DFT results

B2 Ir5 Ni1 Sc2(210) slab (P4/mbm), ISPIN = 1 | r²SCAN | surface energy: 2.52 J/m2
Hf1 Pd3(211) slab (Pm-3m) | r²SCAN | surface energy: 2.03 J/m2
Lu2 Ni3 Si1(10-12) slab (P63/mmc), ISPIN = 1 | r²SCAN | surface energy: 1.68 J/m2
RuGa2 (Fddd), (311) surface | r²SCAN | surface energy: 1.68 J/m2
L12 scandium trialuminide(221) slab | r²SCAN | surface energy: 1.50 J/m2
PbCu7In8Te16 (I-4), (101) surface | r²SCAN | surface energy: 0.23 J/m2
As1 Ti1 Zr1(001) slab (I4/mmm) | r²SCAN | surface energy: 1.89 J/m2
η-carbide-type Zr4Pd2O(210) slab | GGA-PBEsol | surface energy: 1.99 J/m2
gallium antimonate(010) slab (Cmmm) | GGA-PBEsol | surface energy: 0.53 J/m2
As8 Li1 O32 Sr3 Zr4(3-21) slab (P1) | r²SCAN (remark: perhaps lowered by a distortion) | surface energy: 0.60 J/m2
Sc16Ge7SbSe32 (P-43m), (110) surface | r²SCAN (remark: perhaps lowered by a distortion) | surface energy: 0.51 J/m2
N5 Sc4 Ta1(010) slab (Immm) | r2SCAN+rVV10 | surface energy: 1.70 J/m2
Cu1 Ge1 P3 Si1(11-1) slab (Cm) | LDA | surface energy: 0.88 J/m2
In1 Ni4 Zr1(331) slab (F-43m) | r²SCAN | surface energy: 2.03 J/m2
Al2 Hg1 Se4(311) slab (Fd-3m) | r²SCAN | surface energy: 0.37 J/m2
CoGe2 (Cmce), (201) surface, no spin | r²SCAN | surface energy: 1.21 J/m2
Mo2 Nb1 Ti2(01-15) slab (R-3m) | r²SCAN | surface energy: 2.39 J/m2
Au7 Ge2 K4(10-17) slab (R-3m) | r²SCAN | surface energy: 0.50 J/m2
Ac1 Ga2 Ir3(30-31) slab (P6/mmm) | r²SCAN | surface energy: 1.68 J/m2
In1 Y2(013) slab (Pnma) | r²SCAN | surface energy: 0.99 J/m2
mercurous azide(120) slab (P21/c) | r2SCAN+rVV10 | surface energy: 0.28 J/m2
Ga1 Pt1 Y1(100) slab (Pnma) | r²SCAN | surface energy: 1.43 J/m2
Ca1 N10 Si7(011) slab (Pc) | r²SCAN (remark: may be polar) | surface energy: 2.27 J/m2
manganese molybdate(010) slab (P-1) | r2SCAN+U | surface energy: 0.26 J/m2
VAlB (Cmcm), (010) surface | r²SCAN | surface energy: 1.40 J/m2
bismuth-II(001) slab | r2SCAN+rVV10 | surface energy: 0.37 J/m2 [lab value: Bi (phase not stated): mean surface energy = 0.55 J/m² (523 K)]
Fe4Ni3 (P-1), (013) surface | r2SCAN+rVV10 | surface energy: 2.63 J/m2
Au4 K1 Sn2(110) slab (I-4c2) | r²SCAN | surface energy: 0.46 J/m2
Al1 Co2 Sc2(011) slab (Immm) | r²SCAN | surface energy: 1.83 J/m2
Au3 Ga8 Tb3(112) slab (Immm) | r²SCAN | surface energy: 1.03 J/m2
Cu2 Si2 Zr1(112) slab (I4/mmm) | r²SCAN | surface energy: 1.37 J/m2
Ge1 Ru1 Sr1(001) slab (P4/nmm) | r²SCAN | surface energy: 0.27 J/m2